Calculations on CaO$_{3}$ (Aea2, no. 41) with r²SCAN+U+rVV10 yield a density of 3.08 g/cm³ and an energy above competing phases of 53 meV/atom.
With r²SCAN+rVV10, we obtain for AgAs$_{2}$In$_{3}$Se$_{2}$ (P$\bar{4}$m2, no. 115) a bulk modulus of 56 GPa.
With Meep, on r²SCAN with the gap of HSE06, we obtain for Be$_{2}$MgSe$_{3}$ (Cc, no. 9) an efficiency of a flat lens's zone at 532 nm of 49.3 %.
Calculations on BaBiCa (I4/mmm, no. 139) with r²SCAN+rVV10, with independent particles yield a film's extinction coefficient k at 365 nm of 2.23 and a film's refractive index n at 365 nm of 2.67.
With Boltzmann equation in r²SCAN+rVV10, we obtain for CaSe (F-43m) a share of the lattice thermal conductivity that is tunnelling between modes at 300 K by the Boltzmann equation in r2SCAN of 1.29 %, a ratio of the best direction's lattice thermal conductivity to the worst's at 300 K by the Boltzmann equation in r2SCAN of 1.00, a lattice thermal conductivity in r2SCAN with dispersion forces at 300 K in the worst direction of 6.80 W/(m K), a mean width of the phonons, as a share of their frequency, at 300 K by the Boltzmann equation in r2SCAN of 1.72 % and a mean lattice thermal conductivity at 300 K by the Boltzmann equation in r2SCAN of 6.77 W/(m K).
With DFT (r2SCAN), we obtain for a (110) slab of famatinite-type Ga$_{3}$InP$_{4}$ a surface energy of 0.85 J/m2.
Calculations on a (111) slab of Heusler InPd$_{2}$Ti with DFT (r2SCAN) yield a surface energy of 1.61 J/m2.
Calculations on a (103) slab of CuInSe$_{4}$Sn (Imma, no. 74) with DFT (r2SCAN) yield a surface energy of 0.37 J/m2.
Calculations on BCNd$_{2}$ (C2/m, no. 12) with anisotropic Eliashberg theory in r²SCAN yield a superconducting temperature by anisotropic Eliashberg theory in r2SCAN of 1.4 K.
With DFT (r2SCAN), we obtain for Hf2ZnN (Cmcm) a root-mean-square Fermi velocity of 4.13 10⁵ m/s, a plasma frequency along a of 4.59 eV, a plasma frequency along b of 2.76 eV and a plasma frequency along c of 2.78 eV.
Calculations on Pa2Co2Al (P4/mbm) with DFT (r2SCAN) yield a shear modulus of 52 GPa and a Young's modulus of 139 GPa.
Calculations on the (101) surface of P2S3 (Pnma) with r²SCAN+rVV10 yield a surface energy of 0.20 J/m2.
Calculations on rock-salt TiN (Fm-3m) with DFT (r2SCAN) yield a phonon-limited resistivity at 300 K along the best direction of 16.33 μΩ cm.
With DFT-PBEsol, we obtain for Cu$_{2}$Te$_{3}$Ti (C2/m, no. 12) (wavelength: 633, thickness: 10) (remark: only rough, in a semimetal) a ratio of the second-greatest to the greatest of the three principal plasma energies of 0.49.
Calculations on a (100) slab of Ga$_{4}$P$_{3}$Sb (Amm2, no. 38) with r²SCAN+rVV10 yield a surface energy of 0.82 J/m2.
With DFT (r2SCAN), we obtain for a (103) slab of As$_{4}$Hg$_{2}$SiSn (I$\bar{4}$, no. 82) a surface energy of 0.52 J/m2.